{"formula": "ordered GeTe0.125Se0.875", "sg": "P-1", "xc": "r2SCAN+D4", "bulk modulus B_0 [GPa]": 25}
{"formula": "LuCuO3", "sg": "Pnma", "xc": "r2SCAN+U", "bulk modulus B_0 [GPa]": 152}
{"formula": "Hf4SiN2", "sg": "Cmcm", "xc": "r²SCAN", "bulk modulus B_0 [GPa]": 201}
{"formula": "Nb3Ag2", "sg": "I4/mmm", "xc": "r2SCAN+rVV10", "bulk modulus B_0 [GPa]": 161}
{"formula": "Lu3SeS2", "sg": "P-3m1", "xc": "r²SCAN", "bulk modulus B_0 [GPa]": 102}
{"formula": "Al2GeS", "sg": "I-42d", "xc": "r²SCAN", "bulk modulus B_0 [GPa]": 69}
{"formula": "Hf3Te", "sg": "I-4", "xc": "r²SCAN", "bulk modulus B_0 [GPa]": 122}
{"formula": "Pd12Cu6Sn", "sg": "R-3", "xc": "r²SCAN", "bulk modulus B_0 [GPa]": 173}